| crystal | symmetry | functional | result | observed |
|---|---|---|---|---|
| antifluorite Mg<sub>2</sub>Ge | Fm-3m | r²SCAN | electronic permittivity by r2SCAN 13.03 | electronic permittivity 13.9 |
| Mg<sub>2</sub>PdGa | P6<sub>3</sub>/mmc | GGA-PBEsol | magnetic moment 0.00 μB/atom | - |